{"formula": "Hf3N4", "sg": "#12", "case": "-2.25% (001) biaxial strain, out-of-plane dimension fixed", "xc": "DFT (r2SCAN)", "remark": "doubtful", "relative permittivity εr (electronic contribution, averaged over directions)": 8.828, "directionally averaged long-wavelength refractive index": 2.971}
{"formula": "YAgSn2S4", "sg": "P2/m", "case": "+2% uniaxial strain along [001], other dimensions held", "xc": "DFT (PBEsol)", "remark": "doubtful", "relative permittivity εr (electronic contribution, averaged over directions)": 13.43, "directionally averaged long-wavelength refractive index": 3.664}
{"formula": "Sr2Si2As3P", "sg": "C2", "xc": "HLE16", "relative permittivity εr (electronic contribution, averaged over directions)": 8.546, "directionally averaged long-wavelength refractive index": 2.923}
{"formula": "RaPdO3", "sg": "#186", "xc": "DFT (PBEsol)", "relative permittivity εr (electronic contribution, averaged over directions)": 5.685, "directionally averaged long-wavelength refractive index": 2.384}
{"formula": "MgTiN2", "sg": "Pmmn", "xc": "DFT (PBEsol)", "remark": "doubtful", "relative permittivity εr (electronic contribution, averaged over directions)": 10.13, "directionally averaged long-wavelength refractive index": 3.183}
{"formula": "ordered Zr0.5Ti0.5GeO4", "sg": "#82", "xc": "DFT (PBEsol)", "relative permittivity εr (electronic contribution, averaged over directions)": 5.798, "directionally averaged long-wavelength refractive index": 2.408}
{"formula": "MgHg2S3", "sg": "#36", "xc": "DFT (PBEsol)", "remark": "doubtful", "relative permittivity εr (electronic contribution, averaged over directions)": 7.333, "directionally averaged long-wavelength refractive index": 2.708}
{"formula": "BaYAgSTe2", "sg": "#63", "xc": "DFT (PBEsol)", "remark": "doubtful", "relative permittivity εr (electronic contribution, averaged over directions)": 8.920, "directionally averaged long-wavelength refractive index": 2.987}
{"formula": "Li2InAlSe4", "sg": "I-4", "xc": "EV93", "relative permittivity εr (electronic contribution, averaged over directions)": 4.943, "directionally averaged long-wavelength refractive index": 2.223, "extraordinary minus ordinary refractive index": 0.065}
{"formula": "ordered In0.6Al0.4P0.8As0.2", "sg": "#44", "xc": "DFT (PBEsol)", "remark": "doubtful", "relative permittivity εr (electronic contribution, averaged over directions)": 10.26, "Tr(κL)/3 at room temperature [W/m-K]": 21.02, "isotropic average of the lattice thermal conductivity tensor at room temperature in the absence of isotopic disorder [W/m-K]": 21.07, "directionally averaged long-wavelength refractive index": 3.204}
{"formula": "Cs2KInBr2Cl2", "sg": "#10", "xc": "DFT (PBEsol)", "relative permittivity εr (electronic contribution, averaged over directions)": 3.090, "directionally averaged long-wavelength refractive index": 1.758}
{"formula": "AlIn3O4", "sg": "Amm2", "xc": "PBEsol+D3(BJ)-ATM", "relative permittivity εr (electronic contribution, averaged over directions)": 5.219, "directionally averaged long-wavelength refractive index": 2.284}
{"formula": "CuAlBr4", "sg": "#82", "xc": "DFT (PBEsol)", "remark": "doubtful: it relaxed to a cell whose proportions differ from the given one's by over 8%", "relative permittivity εr (electronic contribution, averaged over directions)": 3.681, "directionally averaged long-wavelength refractive index": 1.919, "extraordinary minus ordinary refractive index": 0.053}
{"formula": "Lu4N2O3", "sg": "#12", "xc": "DFT (r2SCAN)", "relative permittivity εr (electronic contribution, averaged over directions)": 5.048, "directionally averaged long-wavelength refractive index": 2.247}
{"formula": "AlGe3C3N", "sg": "#6", "xc": "DFT (PBEsol)", "relative permittivity εr (electronic contribution, averaged over directions)": 7.239, "directionally averaged long-wavelength refractive index": 2.691}
{"formula": "YLu3C2F4", "sg": "#8", "xc": "r2SCAN+D3(BJ)", "relative permittivity εr (electronic contribution, averaged over directions)": 5.790, "directionally averaged long-wavelength refractive index": 2.406}